First-principles data

Q: What does harmonic transition-state theory on r2SCAN+rVV10//rev-vdW-DF2 give for c-[C(CH$_{3}$)(O)CHCHCHCH]* + O* → c-[C(CH$_{3}$)(O)CHCCHCH]* + OH* on Rh(100) (remark: the same calculation in rev-vdW-DF2 missed its lab check on barriers)?
A: The log10 of the forward rate constant in s⁻¹ (200 °C, per site at unit coverages) is -2.2, the log10 of the forward rate constant in s⁻¹ (300 °C, per site at unit coverages) is 0.4, the log10 of the forward rate constant in s⁻¹ (400 °C, per site at unit coverages) is 2.2 and the log10 of the backward rate constant in s⁻¹ (300 °C, per site at unit coverages) is 3.9.

Q: What does harmonic transition-state theory on r2SCAN+rVV10//rev-vdW-DF2 give for the splitting of adsorbed Ru(chd)(CO)$_{3}$ into adsorbed Ru(CO)$_{3}$ plus adsorbed chd on ruthenium (10$\bar{1}$5) (chd: 1,3-cyclohexadiene) (remark: the same calculation in rev-vdW-DF2 missed its lab check on barriers; the barrier may be far too high, as the path may not begin at the reactant's lowest pose; it probably has a faster way to split; DFT didn't follow the whole path)?
A: The log10 of the forward rate constant in s⁻¹ (200 °C) is 0.9, the log10 of the forward rate constant in s⁻¹ (300 °C) is 2.9 and the log10 of the forward rate constant in s⁻¹ (400 °C) is 4.2.